Calculated properties

compound  symmetry  method  remark  result
MnPd$_4$I  I4/mmm, no. 139  r²SCAN  the magnetic order is undecided  largest atomic moment 4.13 μB; magnetisation 0.51 T; size of the spin polarisation at Fermi level 27 %; lead of parallel spins over the best other order 2 meV per magnetic atom
Y$_2$AlCrO$_6$  P2$_1$/c, no. 14  r2SCAN+U  the magnetic order is undecided  largest atomic moment 2.40 μB; magnetisation 0.00 T; lead of parallel spins over the best other order 0.0 meV per magnetic atom
Ni$_3$Cu  I4/mmm, no. 139  r²SCAN  -  largest atomic moment 0.75 μB; magnetisation 0.52 T; size of the spin polarisation at Fermi level 63 %; lead of parallel spins over the best other order 55 meV per magnetic atom
HfMnSi  P-62m  r²SCAN  -  largest atomic moment 3.11 μB; magnetisation 0.66 T; size of the spin polarisation at Fermi level 52 %; lead of parallel spins over the best other order 81.3 meV per magnetic atom
CsScReIr$_4$As$_2$  P4/mmm, no. 123  r²SCAN  -  largest atomic moment 0.79 μB; magnetisation 0.00 T; size of the spin polarisation at Fermi level 0.00 %; lead of parallel spins over the best other order -27 meV per magnetic atom
Li$_{14}$UZr$_6$N$_{14}$  P$\bar{3}$, no. 147  r²SCAN  the magnetic order is undecided  largest atomic moment 1.12 μB; magnetisation 0.00 T; lead of parallel spins over the best other order -4 meV per magnetic atom
Ag$_8$Mo$_3$O$_{12}$(AsO$_4$)  P$\bar{4}$m2, no. 115  r²SCAN  the magnetic order is undecided  largest atomic moment 0.11 μB; magnetisation 0.03 T; size of the spin polarisation at Fermi level 83 %
Sr4AgO6  C2/c  r²SCAN  -  largest atomic moment 0.27 μB; lead of parallel spins over the best other order -3.2 meV per magnetic atom
Co3Mn4O14  Cc  r2SCAN+U  the magnetic order is undecided  largest atomic moment 2.67 μB; magnetisation 0.64 T; lead of parallel spins over the best other order 0.0 meV per magnetic atom
GdCu$_3$Al$_4$O$_{12}$  Im$\bar{3}$, no. 204  r2SCAN+U  the magnetic order is undecided  largest atomic moment 6.91 μB; magnetisation 0.45 T; lead of parallel spins over the best other order 0.0 meV per magnetic atom
Sr$_{14}$Ni$_7$O$_{27}$  Immm, no. 71  r²SCAN  the magnetic order is undecided  largest atomic moment 0.74 μB; magnetisation 0.06 T; size of the spin polarisation at Fermi level 58 %; lead of parallel spins over the best other order 0.0 meV per magnetic atom
Mg$_2$Fe$_3$Ni$_9$P$_7$  P$\bar{6}$, no. 174  r²SCAN  -  largest atomic moment 1.73 μB; lead of parallel spins over the best other order -62 meV per magnetic atom
MnSi$_2$ (manganese disilicide)  Cmce, no. 64  r²SCAN  -  largest atomic moment 1.60 μB; magnetisation 0.01 T; size of the spin polarisation at Fermi level 4 %; lead of parallel spins over the best other order -64 meV per magnetic atom
Gd$_{16}$O$_{25}$  R3, no. 146  r²SCAN  the magnetic order is undecided  largest atomic moment 6.86 μB; magnetisation 2.03 T; lead of parallel spins over the best other order 1 meV per magnetic atom
Mn$_3$Al$_4$Cr$_2$O$_{12}$  I4$_1$/amd, no. 141  r²SCAN  -  largest atomic moment 3.95 μB; magnetisation 0.00 T; lead of parallel spins over the best other order -45 meV per magnetic atom
ReCoOs$_2$  Pmmn, no. 59  r²SCAN  -  largest atomic moment 0.94 μB; magnetisation 0.00 T; size of the spin polarisation at Fermi level 0.00 %; lead of parallel spins over the best other order -17.2 meV per magnetic atom
Pb$_2$Ni$_2$O$_7$  Fd$\bar{3}$m, no. 227  r²SCAN  -  largest atomic moment 0.91 μB; magnetisation 0.19 T; size of the spin polarisation at Fermi level 85 %; lead of parallel spins over the best other order 23 meV per magnetic atom
Co$_2$WN$_3$  Cm, no. 8  r²SCAN  -  largest atomic moment 2.04 μB; magnetisation 0.00 T; size of the spin polarisation at Fermi level 0.00 %; lead of parallel spins over the best other order -36 meV per magnetic atom
CeThSb$_2$  R$\bar{3}$m, no. 166  r²SCAN  the magnetic order is undecided  largest atomic moment 1.07 μB; magnetisation 0.00 T; size of the spin polarisation at Fermi level 0.00 %
Mg$_2$NiIr$_5$B$_2$  P4/mbm, no. 127  r²SCAN  the magnetic order is undecided  largest atomic moment 0.83 μB; magnetisation 0.00 T; size of the spin polarisation at Fermi level 0.00 %; lead of parallel spins over the best other order -1 meV per magnetic atom
TiWFe$_4$Al$_2$  R3m, no. 160  r²SCAN  -  largest atomic moment 2.26 μB; magnetisation 0.00 T; size of the spin polarisation at Fermi level 0.00 %; lead of parallel spins over the best other order -32 meV per magnetic atom
PrCoSn$_2$  P2$_1$/m, no. 11  r²SCAN  4f moments left out  largest atomic moment 1.23 μB; magnetisation 0.00 T; size of the spin polarisation at Fermi level 0.00 %; lead of parallel spins over the best other order -76 meV per magnetic atom
Co3Ni2AuTe2  P3m1, trigonal  r²SCAN  the magnetic order is undecided  largest atomic moment 2.13 μB; magnetisation 0.60 T; size of the spin polarisation at Fermi level 29 %; lead of parallel spins over the best other order 0.0 meV per magnetic atom
Th$_5$Au$_2$Bi  I4/mcm, no. 140  r2SCAN+rVV10  -  largest atomic moment 0.11 μB; magnetisation 0.03 T; size of the spin polarisation at Fermi level 5 %